Computed values

formula  symmetry  method  highest principal refractive index at 1310 nm
Mg₅LaSb₉Se₉S₁₁  P1, triclinic  r2SCAN with the gap of HSE06, with independent particles  2.96
MgSb₂Se₂S₂  Pnma, orthorhombic  r2SCAN with the gap of HSE06, with independent particles  3.38
Al₁₀Ga₂InSb₁₁As₂  C2, monoclinic  r2SCAN with the gap of HSE06, with independent particles  3.34
ScIrS3  R-3  r2SCAN with the gap of HSE06, with independent particles  3.47